DFT results

| Compound | Symmetry | System | Method | Remark | Vertical valence-band-to-defect transition energy, initial charge +3 [eV] |
|---|---|---|---|---|---|
| ordered Hf₀.₅Zr₀.₅O₂ | Pc, monoclinic | nitrogen at an interstitial site, net spin 0 μB at charge +3 and 1 μB at charge +2, in a metastable form at charge +3 | HSE06 | the host also self-traps holes; such energies were too low in their lab check | 2.56 |